DFT results

At the AM05 level, ordered Sn0.5Ge0.5 in F-43m shows a density of states within about 0.4 eV of the Fermi level of 0.069 states/eV per atom.
According to DFT-r2SCAN, a neutral Ir vacancy in IrO2 in P42/mnm (24-atom cell) has a density of states within about 0.4 eV of the Fermi level of 0.530 states/eV per atom.
According to DFT-PBE, a zinc dopant on a germanium site (ZnGe) in ordered TiSi0.5Ge0.5 in P2/m (+1.5% biaxial strain in the (001) plane (indexed on the ordered cell), 1 in 6) has a density of states within about 0.4 eV of the Fermi level of 0.622 states/eV per atom.
At the GFN1-xTB (tight binding) level, a selenium dopant on a sulfur site (SeS) (next to 3 Nb) in NbWS4 in P-6m2 (1 of 16 replaced) shows a density of states within about 0.4 eV of the Fermi level of 0.515 states/eV per atom.